LAK on r2SCAN geometries gives an O atom (bonded to 1 In and 2 Ga; 3.38 Å from the defect) at an O vacancy (charge +2; the missing O was bonded to 2 Ga; nearest metals Ga at 1.6 Å, Ga at 2.7 Å, Zn at 2.8 Å, Ga at 3.1 Å and In at 3.5 Å) in amorphous In-Ga-Zn oxide (In:Ga:Zn = 1:3:2) (remark: such values missed their lab check; a learned potential made the glass; includes a lasting rearrangement of the glass) an oxygen-17 quadrupolar coupling C_Q of 5.13 MHz. r2SCAN meta-GGA gives an O atom (bonded to 2 In and 1 Ga at 1.81 to 2.12 Å) in amorphous oxide with a metal composition of In:Ga:Zn = 1:2:1 (quenched sample no. 7, free of defects) (remark: such values missed their lab check; a learned potential made the glass) an oxygen-17 quadrupolar coupling C_Q of 5.16 MHz and an asymmetry ηQ of the quadrupole coupling tensor of 0.46. HSE06 on r2SCAN geometries gives an O atom (bonded to 2 In and 1 Ga; 3.50 Å from the defect) at an O vacancy (charge 0; the missing O was bonded to 1 In, 1 Ga and 1 Zn; nearest metals In at 1.8 Å, Ga at 2.0 Å, Zn at 2.2 Å, In at 3.3 Å and In at 3.5 Å) in amorphous oxide with a metal composition of In:Ga:Zn = 2:3:1 (remark: such values missed their lab check; a learned potential made the glass; includes a lasting rearrangement of the glass) an oxygen-17 quadrupolar coupling C_Q of 3.90 MHz. HSE06 on r2SCAN geometries gives an O atom (bonded to 3 In and 1 Zn; 3.31 Å from the defect) at an O vacancy (charge +2; the missing O was bonded to 4 In; nearest metals In at 2.3 Å, In at 2.7 Å, In at 2.7 Å, In at 2.9 Å and In at 3.5 Å) in non-crystalline In-Zn oxide of metal composition In:Zn = 5:1 (remark: such values missed their lab check; a learned potential made the glass; includes a lasting rearrangement of the glass) an oxygen-17 quadrupolar coupling C_Q of 3.56 MHz. LAK on r2SCAN geometries gives an O atom (bonded to 3 In and 1 Zn; 2.83 Å from the defect) at interstitial H (charge -1; as H on metal; nearest metals In at 2.0 Å, In at 2.0 Å, Zn at 2.6 Å, Zn at 3.0 Å and Ga at 3.2 Å) in amorphous In-Ga-Zn oxide (In:Ga:Zn = 5:1:3) (remark: such values missed their lab check; a learned potential made the glass; usually not the lowest form at this charge) an oxygen-17 quadrupolar coupling C_Q of -1.52 MHz. HSE06 on r2SCAN geometries predicts that an O atom (bonded to 4 Zn; 3.07 Å from the defect) at interstitial H (charge +1; as a hydroxyl; nearest metals Zn at 2.4 Å, Zn at 2.5 Å, In at 2.7 Å, In at 2.7 Å and Zn at 3.0 Å) in non-crystalline In-Zn oxide of metal composition In:Zn = 1:2 (remark: such values missed their lab check; a learned potential made the glass) has an oxygen-17 quadrupolar coupling C_Q of -2.80 MHz. LAK on r2SCAN geometries gives an O atom (bonded to 1 In and 3 Zn; 3.34 Å from the defect) at an O vacancy (charge 0; the missing O was bonded to 2 In, 1 Ga and 1 Zn; nearest metals In at 1.7 Å, Zn at 1.9 Å, Ga at 2.1 Å, In at 2.7 Å and Zn at 3.7 Å) in amorphous oxide with a metal composition of In:Ga:Zn = 2:1:3 (remark: such values missed their lab check; a learned potential made the glass) an oxygen-17 quadrupolar coupling C_Q of 1.52 MHz. r2SCAN meta-GGA predicts that an O atom (bonded to 1 In and 2 Ga; 2.61 Å from the defect) at interstitial H (charge -1; as a hydroxyl; nearest metals Ga at 2.3 Å, Ga at 2.4 Å, In at 2.6 Å, In at 2.8 Å and Ga at 3.0 Å) in non-crystalline In-Ga oxide of metal composition In:Ga = 2:1 (remark: such values missed their lab check; a learned potential made the glass; it may ionize in a larger cell; metals trap two of the electrons, and in HSE06 such forms are almost never as stable as charge +1; includes a lasting rearrangement of the glass) has an oxygen-17 quadrupolar coupling C_Q of 3.89 MHz and an asymmetry ηQ of the quadrupole coupling tensor of 0.53. LAK on r2SCAN geometries gives an O atom (bonded to 3 Ga; 2.57 Å from the defect) at interstitial H (charge +1; as a hydroxyl; nearest metals Ga at 2.5 Å, Ga at 2.5 Å, Ga at 2.6 Å, Ga at 2.8 Å and Ga at 2.8 Å) in Ga2O3 (amorphous) (remark: such values missed their lab check; a learned potential made the glass) an oxygen-17 quadrupolar coupling C_Q of 5.63 MHz. LAK on r2SCAN geometries gives an O atom (bonded to 4 Zn; 3.85 Å from the defect) at interstitial H (charge +1; as a hydroxyl; nearest metals Zn at 2.4 Å, Zn at 2.4 Å, Zn at 2.5 Å, Zn at 2.6 Å and Zn at 2.8 Å) in non-crystalline Ga-Zn oxide of metal composition Ga:Zn = 1:5 (remark: such values missed their lab check; a learned potential made the glass; includes a lasting rearrangement of the glass) an oxygen-17 quadrupolar coupling C_Q of -1.62 MHz. LAK on r2SCAN geometries predicts that an O atom (bonded to 3 Ga; to 3 Ga and 1 Zn without the defect; 2.78 Å from the defect) at an O vacancy holding two H (charge +2; as one H on metal and a hydroxyl; the missing O was bonded to 2 Ga and 1 Zn; nearest metals Zn at 1.7 Å, Ga at 1.8 Å, Ga at 3.1 Å, Ga at 3.3 Å and Ga at 3.3 Å) in non-crystalline Ga-Zn oxide of metal composition Ga:Zn = 2:1 (remark: such values missed their lab check; a learned potential made the glass; includes a lasting rearrangement of the glass) has an oxygen-17 quadrupolar coupling C_Q of 4.99 MHz. r2SCAN meta-GGA gives an O atom (bonded to 3 In; 3.38 Å from the defect) at an O vacancy (charge +2; the missing O was bonded to 4 In; nearest metals In at 2.1 Å, In at 2.4 Å, In at 2.4 Å, In at 2.7 Å and In at 3.6 Å) in amorphous oxide with a metal composition of In:Ga:Zn = 10:1:1 (remark: such values missed their lab check; a learned potential made the glass) an oxygen-17 quadrupolar coupling C_Q of 5.70 MHz and an asymmetry ηQ of the quadrupole coupling tensor of 0.56. r2SCAN meta-GGA predicts that an O atom (bonded to 3 Ga; to 2 Ga without the defect; 3.25 Å from the defect) at interstitial H (charge +1; as a hydroxyl; nearest metals Ga at 2.4 Å, Zn at 2.5 Å, Ga at 3.0 Å, Ga at 3.1 Å and Ga at 3.2 Å) in non-crystalline Ga-Zn oxide of metal composition Ga:Zn = 5:1 (remark: such values missed their lab check; a learned potential made the glass) has an oxygen-17 quadrupolar coupling C_Q of 4.88 MHz and an asymmetry ηQ of the quadrupole coupling tensor of 0.29. HSE06 on r2SCAN geometries predicts that an O atom (neighbours Ga at 1.81 Å (which has 4 O), Ga at 1.83 Å (4 O), Ga at 2.04 Å (4 O); 2.42 Å from the defect) at an O vacancy holding two H (charge 0; as two H on metals; the missing O was bonded to 1 In and 2 Ga; nearest metals Ga at 2.0 Å, Ga at 2.2 Å, In at 2.3 Å, Ga at 2.8 Å and Ga at 3.5 Å) in amorphous In-Ga oxide (In:Ga = 1:2) (remark: such values missed their lab check; a learned potential made the glass) has an oxygen-17 quadrupolar coupling C_Q of 6.09 MHz and an asymmetry ηQ of the quadrupole coupling tensor of 0.64. LAK on r2SCAN geometries gives an O atom (bonded to 2 In and 2 Zn; 3.52 Å from the defect) at an O vacancy (charge 0; the missing O was bonded to 2 In and 1 Zn; nearest metals In at 1.5 Å, In at 1.9 Å, Zn at 2.1 Å, Zn at 3.6 Å and In at 3.6 Å) in amorphous In-Zn oxide (In:Zn = 2:1) (remark: such values missed their lab check; a learned potential made the glass; includes a lasting rearrangement of the glass) an oxygen-17 quadrupolar coupling C_Q of 3.28 MHz. HSE06 on r2SCAN geometries gives an O atom (bonded to 1 In, 1 Ga and 2 Zn; 3.30 Å from the defect) at interstitial H (charge +1; as a hydroxyl; nearest metals Ga at 2.3 Å, In at 2.6 Å, In at 2.8 Å, Ga at 3.1 Å and In at 3.2 Å) in amorphous In-Ga-Zn oxide (In:Ga:Zn = 2:1:1) (remark: such values missed their lab check; a learned potential made the glass; includes a lasting rearrangement of the glass; the sign means little, as η is near 1) an oxygen-17 quadrupolar coupling C_Q of -4.34 MHz.